First-principles data

- ZnTmCsTe3 (010) surface (Cmcm), outermost layer Cs, subsurface 2 Te, from the bulk band edges: r²SCAN+rVV10 (remark: 4f levels left out) ionization energy 2.74 eV
- CsLiCdP2O7 (Pmc21), (210) surface, ending in half a plane of O over half a plane of Cs2Li4O4, half a plane of O and O, from the bulk band edges: hybrid DFT (HSE06) ionization energy 7.73 eV
- stannite GaZn2CuSe4 (110) surface, outermost layer CuGaSe2, subsurface Zn2Se2, from the bulk band edges: hybrid DFT (HSE06) ionization energy 5.82 eV
- PdSrF4 (112) surface (I4/mcm), outermost layer F, subsurface 2 F, from the bulk band edges: hybrid DFT (HSE06) ionization energy 8.04 eV
- hexagonal perovskite WCr2Ba3O9 (10-10) surface, outermost layer 2 O, subsurface Ba2Cr2O2, from the bulk band edges: hybrid DFT (HSE06) ionization energy 5.22 eV
- Sn6SiO8 (P63mc), (11-20) surface, ending in 2 Sn over O, from the bulk band edges: hybrid DFT (HSE06) ionization energy 5.72 eV
- orthorhombic Ru2Si3 (010) surface, outermost layer Ru, subsurface 2 Si and Ru, from the bulk band edges: DFT (r2SCAN) ionization energy 4.82 eV
- AlWO4 (Cmmm), (100) surface, ending in O over AlWO2, from the bulk band edges: hybrid DFT (HSE06) ionization energy 7.38 eV
- SrIrO4 (C2/c), (111) surface, ending in O over O and O, from the bulk band edges: DFT (r2SCAN) ionization energy 5.88 eV
- jeppeite (Ti6K2O13), (20-1) slab, outermost layer K (out of KO), subsurface O, O (out of KO) and Ti, from the bulk band edges: DFT (r2SCAN) ionization energy 5.16 eV
- ReO3-type FeF3 (110) surface (Pm-3m), outermost layer a half-occupied layer of FeF, subsurface 2 F, from the bulk band edges: r²SCAN+U ionization energy 10.84 eV
- C4H4BrCsN2O3 (100) surface (P2_1/c), outermost layer Br, subsurface CsO, from the bulk band edges: hybrid DFT (HSE06) ionization energy 6.58 eV